SnTiHfS6 (#156), substitutional vanadium impurity at the Hf site, 1 out of 4; r2SCAN+D3(BJ); lattice parameter along the a axis: 3.550 Å; unit-cell parameter c: 17.46 Å; average nearest-neighbor distance at the 6-coordinate dopant site: 2.423 Å; relative variation of the volume per atom: -1.780 %
Al2TiSr3O9 (#164), Vac_Sr^{0} defect (site 2 of 2), 45 atoms per supercell, pure elements as reference; optB88-vdW (remark: doubtful: it includes the strain energy of another functional's geometry); E_form: 9.59 eV
PbGe2Br6 (#166), Li_i^{0} defect, 36 atoms per supercell, pure elements as reference; SevenNet-l3i5 (machine-learned potential) (remark: doubtful: it includes the strain energy of another functional's geometry); E_form: -1.67 eV
Ni3Sr2 (#164); WC; DOS within ~0.2 eV of EF: 0.849 states/eV per atom